DFT results

- hexagonal Yb4Mg3H14 (P-62m, hexagonal): r2SCAN mean Bader basin volume (Yb) 15.8 Å³, mean Bader basin volume (Mg) 5.5 Å³, mean Bader basin volume (H) 9.8 Å³
- triclinic RaGa2SiSe6 (P1, triclinic): r²SCAN+rVV10 electrons per atom (filled shells, Ga 4s) 1.0, band centre from the valence band top (filled shells, Ga 4s) -6.96 eV, electrons per atom (filled shells, Ga 4p) 1.8, electrons per atom (filled shells, Si 3p) 2.3, electrons per atom (filled shells, Se 4p) 4.6, band centre from the valence band top (filled shells, Se 4p) -2.07 eV
- Cs3Ge2Br9 (P3m1): r²SCAN+rVV10 shifted to the HSE06 gap calculated onset above band gap 0.32 eV, onset of direct absorption at 10 per μm 1.51 eV, direct absorption at 589 nm 5.7 per μm, efficiency of an ideal solar cell 0.5 μm thick by direct absorption 22.6 %
- orthorhombic TiCoNiRh (Pmmm, orthorhombic): r2SCAN interband ε2 (3 eV) 25, interband ε2 (5 eV) 8.1
- tetragonal Cu15Zn4In (P4/mmm, tetragonal): r2SCAN volume 12.3 Å³/atom
- orthorhombic perovskite lanthanum manganese oxide: r²SCAN+U states at the Fermi level per eV per atom of its element (La 5d) 0.007, states at the Fermi level per eV per atom of its element (La 4f) 0.005, states at the Fermi level per eV per atom of its element (Mn 3d) 0.23, states at the Fermi level per eV per atom of its element (O 2p) 0.065
- Ba3MgTiWO9 (P63mc): r2SCAN bulk over shear modulus 1.85, longitudinal sound speed 5.62 km/s, transverse sound speed 3.15 km/s, mean sound speed 3.50 km/s, Debye temperature 435 K, minimum lattice thermal conductivity 1.2 W/(m K)
- cubic Sc3GaN (Pm-3m, cubic): r2SCAN colour CIELAB (L*) 75, colour CIELAB (a*) 8, colour CIELAB (b*) -6, colour CIELAB (C*) 10
- 1T-germanium(II) iodide: r²SCAN+rVV10 mean Bader basin volume (Ge) 19.2 Å³, mean Bader basin volume (I) 43.6 Å³
- tetragonal VW2B2 (P4/mbm, tetragonal): r2SCAN interband ε2 (0.5 eV) 98, interband ε2 (0.75 eV) 56, interband ε2 (1 eV) 35, interband ε2 (1.25 eV) 37, interband ε2 (1.5 eV) 30, interband ε2 (2 eV) 25
- Ba2SrCaO4 (P2/m): r2SCAN mean electron mass 0.57 m_e
- monoclinic La3Pd4Zn2 (C2/m, monoclinic): r2SCAN interband ε2 (3 eV) 13, interband ε2 (5 eV) 6.0
- Ca3Cu3Ga (C2/m): r2SCAN width of hyperbolic range 0.00 eV, mean interband ε2 from 800 to 2500 nm 38
- orthorhombic HfVFe (Imma, orthorhombic): r2SCAN nearest neighbours (V–Fe) 2.52 Å, nearest neighbours (Hf–Fe) 2.92 Å
- Ti4PdAl5 (P4/mmm): r2SCAN states at the Fermi level 0.64 per eV per atom
- orthorhombic ErScS3 (Pnma, orthorhombic): r2SCAN bulk over shear modulus 2.08, longitudinal sound speed 5.25 km/s, transverse sound speed 2.84 km/s, mean sound speed 3.17 km/s, Debye temperature 342 K, minimum lattice thermal conductivity 0.80 W/(m K)